According to r2SCAN meta-GGA, HgCd5S5Se in P3m1, trigonal (at 0.5 GPa) has an electron effective mass of 0.12 m_e. At the DFT-LDA level, ZrAlLaO5 in Amm2, orthorhombic (at 6 GPa) shows an electron effective mass of 0.60 m_e. According to PBE+U, TiSnPb2O6 in Fm-3m, cubic has an electron effective mass of 0.31 m_e. According to r2SCAN meta-GGA, Sc3Ti2N3O4 in I-4m2 has an electron effective mass of 0.82 m_e. According to DFT (PBEsol), Y2O3 in R-3c (+1.5% biaxial strain in the (0001) plane) has an electron effective mass of 0.48 m_e. According to DFT (PBE), ScInO3 in R3c has an electron effective mass of 0.40 m_e. At the rev-vdW-DF2 level, Sn3ZnO4 in P4mm, tetragonal (at 2 GPa) (remark: doubtful) shows an electron effective mass of 0.49 m_e. At the DFT (PBEsol) level, FeMg3Si2O8 in Pmc2_1, orthorhombic (+2.25% uniaxial strain along [010], other dimensions held) (remark: doubtful: the gap is so narrow that the bands may be inverted) shows an electron effective mass of 3.50 m_e. According to DFT (PBEsol), HfZr4O10 in Immm, orthorhombic has an electron effective mass of 0.79 m_e. According to DFT (PBEsol), rhombohedral LaAlO3 in R-3c (+1.5% uniaxial strain along [11-20]) has an electron effective mass of 0.67 m_e. At the DFT (PBE) level, Ge2HfN4 in Pm, monoclinic (+4.5% biaxial strain in the (010) plane) shows an electron effective mass of 0.27 m_e. According to DFT (PBE), Sn2GeSiO8 in Imm2, orthorhombic has an electron effective mass of 0.22 m_e.